DFT results

hydroxylated α-Al2O3(0001) slab carrying 15.3 bridging OH groups per square nanometer of surface, surface O atom (bonded to H and 2 Al, and to Zn of the adsorbate; donating 2 H bonds to O; level with the adsorbate-free surface's top heavy atom; one of 2 alike) beside intact adsorbed ZnCl2, coverage 0.73 × 10¹⁴ cm⁻²
functional: HSE06 ΔSCF on r2SCAN+rVV10 geometries
remark: its lab check passed, but had no case like this
core-level O 1s binding energy (from the vacuum level of the adsorbate-free surface, calibrated to one measured line): 535.93 eV
core-level O 1s binding-energy shift (relative to the substrate's own line): 1.78 eV

strontium-doped HfO2 in the polar Pca2_1 phase, Sr on 3.12% of cation sites with compensating V_O on 1.56% of O sites, ε = -2% (biaxial), (001) film, Hf31SrO63 SQS supercell, uniform P reversal, spacer and polar layers trading places
functional: LDA
remark: the same calculation in r2SCAN+rVV10 missed its lab check; real films switch at far lower fields
intrinsic coercive field from the path's steepest slope (forward): 14.8 MV/cm
intrinsic coercive field from the path's steepest slope (backward): 13.6 MV/cm

the reaction MoO(OH)Br2* → MoO2Br2* + H* on Mo(110)
functional: harmonic transition-state theory on r2SCAN+rVV10//rev-vdW-DF2
remark: the same calculation in rev-vdW-DF2 missed its lab check on barriers
log10 of the forward rate constant in s⁻¹ (200 °C): 9.1
log10 of the forward rate constant in s⁻¹ (300 °C): 9.8
log10 of the forward rate constant in s⁻¹ (400 °C): 10.3
log10 of the backward rate constant in s⁻¹ (300 °C, per site at unit coverages): -0.5

isolated neutral Sr–Cd diatomic system, energetically lowest electronic state obtained
functional: scalar-relativistic r2SCAN
energy of the next electron configuration found above the lowest (3.25 Å apart): 0.63 eV
energy of the next electron configuration found above the lowest (3.5 Å apart): 0.84 eV